orthorhombic Mg5Pt6Cu (Immm) by r²SCAN → main component Vzz of the EFG tensor at Cu -1.49 ×10²¹ V/m², quadrupole asymmetry parameter for copper 0.00, magnitude of CQ(Cu) 7.95 MHz, maximum copper nuclear quadrupole resonance (NQR) frequency 3.98 MHz
monoclinic Rb3PuO4(OH)2·H2O (P2_1/c) by r²SCAN → mh at 2° to [100] 29 m₀
tetragonal In4SbSe3 (I4/mmm) by r²SCAN+rVV10 → ε″ (interband, 3 eV) 18, ε″ (interband, 5 eV) 7.7
tetragonal SrS2 (I4/mcm) by r²SCAN shifted to the HSE06 gap → RI at 589 nm (polarization ⊥ c) 2.42, refractive index for 589 nm light polarised parallel to the c-axis 2.14
tetragonal Ba4HfAs4 (P4_2/nmc) by r²SCAN+rVV10 → calculated direct gap Eg,dir with spin-orbit coupling included 0.96 eV
tetragonal LiTlF4 (I4_1/a) by HSE → calculated bandgap energy 4.75 eV
triclinic MgMo2O2(PO4)2 (P-1) by r²SCAN+U → ΔE_hull 36 meV atom⁻¹, density 4.05 g/cm^3
monoclinic NaNiTc2O8 (C2/m) by r²SCAN+U → magnetic polarization J 0.068 T, P(EF) -100 %
La3AuS6 (P-1) by r²SCAN+rVV10 shifted to the HSE06 gap → calculated absorption onset relative to the band gap 0.22 eV, E_onset (direct absorption, α = 10/μm) 2.29 eV, coefficient of direct absorption for 589 nm light 5.5 per μm, photovoltaic efficiency limit of a 0.5 μm film from direct optical transitions 21.6 %
CuPS3 (C2/m) by r²SCAN → formation enthalpy -0.24 eV per atom
NiOF3 (P-1) by HSE → calculated bandgap energy 2.30 eV
tetragonal ScTiRh4Al2 (P4/mmm) by r²SCAN → optical absorption per unit volume of a small spherical particle in water between 400 and 700 nm 11 μm²/μm³, optical absorption per unit volume of a small spherical particle in water between 700 and 1350 nm 4.2 μm²/μm³